Computed values

Task: estimate the PBEsol+DMFT at 600 K with J = 0.35 eV and a fixed double counting result for Co2CrSi (Fm-3m) (j: 0.35, double counting: fixed, bands: pbesol, kelvin: 600).
Answer: magnetic-ion share of the DMFT DOS at the gap edge where that share is smaller (0 if gapless or if a wide band sets the gap) 0.00 %